First-principles data

When a substitutional zinc impurity at the iron site (Zn<sub>Fe</sub>) in MgCu2-type YbFe<sub>2</sub> (1 of 16 replaced) is calculated with GGA-PBEsol (remark: doubtful; 4f moments left out), the density of electronic states g(E) within roughly 0.4 eV on either side of the Fermi level is 1.093 states/eV per atom and the total spin moment m<sub>s</sub> of the cell is 24.16 μ_B. We ran OFR2 on a substitutional bismuth impurity at the scandium site (Bi<sub>Sc</sub>) in tetragonal Sc<sub>4</sub>ZrN<sub>4</sub> (space group I4/m) (1 of 16 replaced) and found that its density of electronic states g(E) within roughly 0.4 eV on either side of the Fermi level is 0.358 states/eV per atom. When orthorhombic IrCuIn<sub>4</sub> (space group Fmmm) is calculated with mBEEF, the density of electronic states g(E) within roughly 0.4 eV on either side of the Fermi level is 0.501 states/eV per atom. When neutral interstitial nitrogen (N<sub>i</sub>) in tetragonal Hf<sub>2</sub>MoGa<sub>5</sub> (space group I4/mmm) (periodic cell with 32 atoms) is calculated with r2SCAN meta-GGA, the density of electronic states g(E) within roughly 0.4 eV on either side of the Fermi level is 0.435 states/eV per atom. When monoclinic MnFeCo<sub>3</sub>NiPd<sub>2</sub> (space group C2/m) is calculated with r2SCAN meta-GGA, the density of electronic states g(E) within roughly 0.4 eV on either side of the Fermi level is 0.630 states/eV per atom, the spin polarization ratio near the Fermi energy is -56.14 %, the highest spin magnetic moment among all atomic sites is 3.805 μ_B and the enthalpy of mixing ΔH<sub>mix</sub> from the C2/m end members MnFeCo<sub>3</sub>Ni<sub>3</sub> and MnFeCo<sub>3</sub>Pd<sub>3</sub> is 14.56 meV/atom. We ran HSE06 hybrid DFT on a substitutional palladium impurity at the silver site (Pd<sub>Ag</sub>) (6-fold site) in hexagonal MgLaAg (space group P-62m) (1 of 9 replaced) and found that its density of electronic states g(E) within roughly 0.4 eV on either side of the Fermi level is 0.773 states/eV per atom. When S substituting for Br in Ag3Br2Cl2 (space group P-1) (1 in 10) is calculated with WC, the density of electronic states g(E) within roughly 0.4 eV on either side of the Fermi level is 0.513 states/eV per atom. When cubic Rh<sub>6</sub>SnSb (space group Fm-3m) is calculated with HSE06 hybrid DFT, the density of electronic states g(E) within roughly 0.4 eV on either side of the Fermi level is 0.532 states/eV per atom. When a neutral vacancy on the tungsten sublattice (v<sub>W</sub>) (site 2 of 3) in orthorhombic VW<sub>3</sub>N<sub>4</sub> (space group Pmm2) (periodic cell with 32 atoms) is calculated with HSE06 hybrid DFT, the density of electronic states g(E) within roughly 0.4 eV on either side of the Fermi level is 0.314 states/eV per atom. When a substitutional gallium impurity at the tin site (Ga<sub>Sn</sub>) in monoclinic SnGe<sub>5</sub> (space group P2<sub>1</sub>/m) (1 of 8 replaced) is calculated with HSE06 hybrid DFT, the density of electronic states g(E) within roughly 0.4 eV on either side of the Fermi level is 0.099 states/eV per atom. When a neutral Ge vacancy (4-fold site) in Ca2AgZn4Ge3 (space group P-4m2) (30-atom cell) is calculated with r2SCAN meta-GGA (remark: doubtful: the cell's symmetry or starting geometry may have kept it from a lower structure), the density of electronic states g(E) within roughly 0.4 eV on either side of the Fermi level is 0.332 states/eV per atom. We ran WC on cubic ordered Ba<sub>0.5</sub>Sr<sub>0.5</sub>Al<sub>2</sub> (space group F-43m) and found that its density of electronic states g(E) within roughly 0.4 eV on either side of the Fermi level is 0.521 states/eV per atom. We ran DFT-LDA on Zr6BiSb (space group Pm-3) and found that its density of electronic states g(E) within roughly 0.4 eV on either side of the Fermi level is 1.340 states/eV per atom. We ran BEEF-vdW on a substitutional palladium impurity at the copper site (Pd<sub>Cu</sub>) (site 3 of 3) in tetragonal TiCu<sub>3</sub>Zn<sub>4</sub> (space group P4/mmm) (1 of 12 replaced) and found that its density of electronic states g(E) within roughly 0.4 eV on either side of the Fermi level is 0.525 states/eV per atom. When neutral interstitial hydrogen (H<sub>i</sub>) in trigonal K<sub>2</sub>NbCl<sub>6</sub> (space group P-3m1) (periodic cell with 27 atoms) is calculated with DFT-LDA, the density of electronic states g(E) within roughly 0.4 eV on either side of the Fermi level is 0.631 states/eV per atom. We ran HSE06 hybrid DFT on monoclinic In<sub>6</sub>P<sub>2</sub>As<sub>3</sub>Sb (space group P2/m) and found that its density of electronic states g(E) within roughly 0.4 eV on either side of the Fermi level is 0.388 states/eV per atom. When a substitutional arsenic impurity at the germanium site (As<sub>Ge</sub>) in tetragonal WGe<sub>2</sub> (space group I4/mmm) (1 of 18 replaced) is calculated with r²SCAN+SOC, the density of electronic states g(E) within roughly 0.4 eV on either side of the Fermi level is 0.239 states/eV per atom. We ran HSEsol on neutral rhodium on the lanthanum site (Rh<sub>La</sub>) in trigonal La<sub>3</sub>Rh<sub>2</sub>AgIn<sub>3</sub> (space group P31m) (periodic cell with 27 atoms) (remark: doubtful: the average over energy may be far from the value at the Fermi level itself, and can even change the other way) and found that its density of electronic states g(E) within roughly 0.4 eV on either side of the Fermi level is 0.487 states/eV per atom. We ran AM05 on a substitutional aluminum impurity at the tin site (Al<sub>Sn</sub>) (next to 4 Ge) in rhombohedral ordered Sn<sub>0.5</sub>Ge<sub>0.5</sub> (space group R-3m) (1 of 16 replaced) and found that its density of electronic states g(E) within roughly 0.4 eV on either side of the Fermi level is 0.120 states/eV per atom. When a substitutional arsenic impurity at the indium site (As<sub>In</sub>) in cubic InTe (space group Fm-3m) (12.5% As-doped) is calculated with MN12-SX, the density of electronic states g(E) within roughly 0.4 eV on either side of the Fermi level is 0.387 states/eV per atom. When orthorhombic V<sub>2</sub>CO (space group Cmcm) is calculated with r2SCAN meta-GGA, the density of electronic states g(E) within roughly 0.4 eV on either side of the Fermi level is 0.625 states/eV per atom. We ran OFR2 on a substitutional arsenic impurity at the vanadium site (As<sub>V</sub>) in A15 V<sub>3</sub>Au (space group Pm-3n) (1 of 24 replaced) and found that its density of electronic states g(E) within roughly 0.4 eV on either side of the Fermi level is 1.274 states/eV per atom. When neutral interstitial hydrogen (H<sub>i</sub>) in monoclinic Pb<sub>3</sub>Sn<sub>2</sub>HgTe<sub>6</sub> (space group Pm) (periodic cell with 24 atoms) is calculated with DFT-LDA, the density of electronic states g(E) within roughly 0.4 eV on either side of the Fermi level is 0.224 states/eV per atom. When rock salt ScP is calculated with HISS, the density of electronic states g(E) within roughly 0.4 eV on either side of the Fermi level is 0.056 states/eV per atom. We ran TM on Bi substituting for Pt in fluorite-type PtAl2 (space group Fm-3m) (1 in 16) and found that its density of electronic states g(E) within roughly 0.4 eV on either side of the Fermi level is 0.365 states/eV per atom. When a substitutional niobium impurity at the zirconium site (Nb<sub>Zr</sub>) in hexagonal Zr<sub>3</sub>O (space group P6<sub>3</sub>22) (1 of 18 replaced) is calculated with HSE06 hybrid DFT, the density of electronic states g(E) within roughly 0.4 eV on either side of the Fermi level is 0.471 states/eV per atom. Experimentally, MnAl (τ, P4/mmm) has an ordered moment of 1.94 μB (for Mn). When tau-MnAl (space group P4/mmm) is calculated with r2SCAN meta-GGA, the density of electronic states g(E) within roughly 0.4 eV on either side of the Fermi level is 0.520 states/eV per atom, the spin polarization ratio near the Fermi energy is -42.39 % and the highest spin magnetic moment among all atomic sites is 2.836 μ_B. When tetragonal Ca<sub>2</sub>HfPt<sub>4</sub>Ga<sub>3</sub> (space group P-4m2) is calculated with r2SCAN meta-GGA, the density of electronic states g(E) within roughly 0.4 eV on either side of the Fermi level is 0.488 states/eV per atom. We ran MS2 on a substitutional hafnium impurity at the titanium site (Hf<sub>Ti</sub>) (site 1 of 3) in monoclinic Li<sub>3</sub>Ti<sub>4</sub>O<sub>8</sub> (space group C2/m) (25% Hf-doped) and found that its density of electronic states g(E) within roughly 0.4 eV on either side of the Fermi level is 0.253 states/eV per atom. We ran GAM on a substitutional copper impurity at the ruthenium site (Cu<sub>Ru</sub>) in hexagonal Ru<sub>3</sub>Ir (space group P6<sub>3</sub>/mmc) (1 of 18 replaced) and found that its density of electronic states g(E) within roughly 0.4 eV on either side of the Fermi level is 0.947 states/eV per atom. We ran r2SCAN meta-GGA on a neutral vacancy on the aluminum sublattice (V<sub>Al</sub>) (next to 8 Al and 2 Fe) in triclinic LaFeAl<sub>11</sub> (space group P-1) (periodic cell with 26 atoms) and found that its density of electronic states g(E) within roughly 0.4 eV on either side of the Fermi level is 0.439 states/eV per atom. When triclinic Zr<sub>2</sub>Ni<sub>2</sub>P<sub>3</sub> (space group P-1) is calculated with r²SCAN+rVV10, the density of electronic states g(E) within roughly 0.4 eV on either side of the Fermi level is 0.420 states/eV per atom.